Calculated properties

gas-phase ion-pair dissociation e⁻ + MoO2Cl2 → MoO2Cl⁺ + Cl⁻ + e⁻; CCSD(T)//ωB97X-D3(BJ) (remark: not checked against measurements; some of this molecule's thresholds have a large triples correction); thermodynamic threshold energy at 0 K: 9.96 eV
gas-phase ion-pair formation e⁻ + AcOnBu → CH3CH2CH2CH2OCO⁺ + CH3⁻ + e⁻, parent molecule: butyl acetate; PBE0-D3(BJ)//ωB97X-D3(BJ) (remark: not checked against measurements); thermodynamic threshold energy at 0 K: 10.91 eV
gas-phase dissociative ionization e⁻ + IrMeCl3 → IrMeCl2⁺ + Cl + 2 e⁻; r2SCAN-D4//ωB97X-D3(BJ) (remark: not checked against measurements; a ground state's spin is unsure); thermodynamic threshold energy at 0 K: 11.61 eV
gas-phase electron-impact dissociative ionization GeH2(CF3) + e⁻ → H⁺ + GeH(CF3) + 2e⁻; B2GP-PLYP-D3(BJ)//ωB97X-D3(BJ) (remark: not checked against measurements); thermodynamic threshold energy at 0 K: 15.84 eV